{"formula": "InMoO4F", "sg": "C2/m", "case": "+1.5% uniaxial strain along [001]", "xc": "r2SCAN+rVV10", "remark": "doubtful: it relaxed to a cell whose proportions differ from the given one's by over 8%", "V/N [Å³ per atom]": 16.1}
{"formula": "trigonal V4IBr7", "sg": "P3m1", "xc": "BEEF-vdW", "remark": "not the ground state", "E_form [eV/atom]": -1.02}